DFT results

Formula & Symmetry & Case & Theory & Typical V–V nearest-neighbor distance [Å] & Typical separation of V from its nearest Si neighbour [Å] & Typical Si–Si nearest-neighbor distance [Å] \\
\hline
Si₂V & P6₂22 & anti-site disordering, chemical long-range order 0.76 (1 ordered, 0 random), spin-polarized from a ferromagnetic start & PBEsol & 2.79 & 2.46 & 2.46 \\